First-principles data

Compound; Space group; Case; Functional; Remark; Result
NbW3Si8; Cmmm, #65; -; r2SCAN; -; near-Fermi-level density of states (DOS, window half-width ≈ 0.4 eV) 0.222 states/eV per atom
ZrTaN2; P-6, #174; -; PBEsol; doubtful; near-Fermi-level density of states (DOS, window half-width ≈ 0.4 eV) 0.406 states/eV per atom
FeGeO3 (iron metagermanate); C2/c, #15; -; LDA; -; "near-Fermi-level density of states (DOS, window half-width ≈ 0.4 eV) 0.178 states/eV per atom; spin polarisation of the electronic states near the Fermi level -95.94 %; max. atomic spin moment m_s 3.694 μB"
ordered Si1.5Ge0.5C; Cmc2_1, #36; -; PBEsol; doubtful; near-Fermi-level density of states (DOS, window half-width ≈ 0.4 eV) 0.207 states/eV per atom
Cd5HgTe6; C2/m, #12; at 4 GPa; PW91; doubtful; near-Fermi-level density of states (DOS, window half-width ≈ 0.4 eV) 0.298 states/eV per atom
NbZr2GeO8; P-4m2, #115; -; r2SCAN; doubtful; near-Fermi-level density of states (DOS, window half-width ≈ 0.4 eV) 0.212 states/eV per atom
Pb2Si4C3Ge3; P3m1, #156; -; LDA; -; near-Fermi-level density of states (DOS, window half-width ≈ 0.4 eV) 0.257 states/eV per atom
TaMoN2; P-3m1, #164; -; PBE; -; near-Fermi-level density of states (DOS, window half-width ≈ 0.4 eV) 0.426 states/eV per atom
V2Se5; Pbam, #55; at 10 GPa; PBE; -; "near-Fermi-level density of states (DOS, window half-width ≈ 0.4 eV) 0.586 states/eV per atom; spin polarisation of the electronic states near the Fermi level 23.15 %; max. atomic spin moment m_s 1.134 μB"
Pb3N2P2; Pm, #6; -; AM05; -; near-Fermi-level density of states (DOS, window half-width ≈ 0.4 eV) 0.300 states/eV per atom
ordered Ti0.75Zr0.25Se1.5Te0.5; Pm, #6; -; LDA; -; near-Fermi-level density of states (DOS, window half-width ≈ 0.4 eV) 0.362 states/eV per atom
Ba2AuInCl8; P4mm, #99; at 2 GPa; r2SCAN; doubtful; near-Fermi-level density of states (DOS, window half-width ≈ 0.4 eV) 0.163 states/eV per atom
SrInGe; Pnma, #62; -; PBE; -; near-Fermi-level density of states (DOS, window half-width ≈ 0.4 eV) 0.350 states/eV per atom
In2CuSn3; P6_3/mmc, #194; -; PBEsol; doubtful; near-Fermi-level density of states (DOS, window half-width ≈ 0.4 eV) 0.492 states/eV per atom
Be2Cr; P63/mmc; -2.4% biaxial strain in the (10-10) plane; PBE; doubtful; "near-Fermi-level density of states (DOS, window half-width ≈ 0.4 eV) 0.369 states/eV per atom; E_strained − E_unstrained 15.74 meV per atom; average in-plane normal stress (+ tensile, − compressive) -11.87 GPa"
Ru5Si3; P63/mcm; -; PBE; -; near-Fermi-level density of states (DOS, window half-width ≈ 0.4 eV) 0.728 states/eV per atom
GaAl2As3; Cmcm, #63; at 4 GPa; PBE; -; near-Fermi-level density of states (DOS, window half-width ≈ 0.4 eV) 0.381 states/eV per atom
ThMoB4; Cmmm, #65; -; PBEsol; -; "near-Fermi-level density of states (DOS, window half-width ≈ 0.4 eV) 0.340 states/eV per atom; shear modulus (VRH average) 197.2 GPa; E_Hill 462.3 GPa; Poisson's ratio (Voigt–Reuss–Hill average) 0.172; longitudinal wave velocity of the polycrystalline aggregate 7.341 km/s; aggregate shear-wave velocity V_S 4.619 km/s"
CeC3O6H3; R3m, #160; -; r2SCAN; doubtful; near-Fermi-level density of states (DOS, window half-width ≈ 0.4 eV) 0.221 states/eV per atom
In3Au5O4; C2/m, #12; -; r2SCAN+rVV10; -; near-Fermi-level density of states (DOS, window half-width ≈ 0.4 eV) 0.142 states/eV per atom
TaPt3SSe7; P3m1, #156; -; LDA (VWN); -; near-Fermi-level density of states (DOS, window half-width ≈ 0.4 eV) 0.327 states/eV per atom
As2YB3N6; P3m1, #156; at 8 GPa; PBE+D3(BJ); -; near-Fermi-level density of states (DOS, window half-width ≈ 0.4 eV) 0.242 states/eV per atom
ordered Sn1.5Ge0.5C; P3m1, #156; -1.2% biaxial strain in the (0001) plane; PBEsol; -; "near-Fermi-level density of states (DOS, window half-width ≈ 0.4 eV) 0.221 states/eV per atom; average in-plane normal stress (+ tensile, − compressive) -2.099 GPa"
Cu2Cd5; P6_3/mmc, #194; -0.75% uniaxial strain along [0001]; PBE+D3(BJ); -; near-Fermi-level density of states (DOS, window half-width ≈ 0.4 eV) 0.233 states/eV per atom